Calculated properties

| compound | space group | theory | density [g/cc] | average nearest-neighbour interatomic distance [Å] | lattice parameter along the a axis [Å] | cell parameter along the b axis [Å] | lattice constant c [Å] | mean first-shell distance ⟨R⟩ for the Ge site [Å] |
|---|---|---|---|---|---|---|---|---|
| orthorhombic GeSnSTe | Amm2 | rev-vdW-DF2 | 5.621 | 2.678 | 4.210 | 4.171 | 11.81 | 2.377 |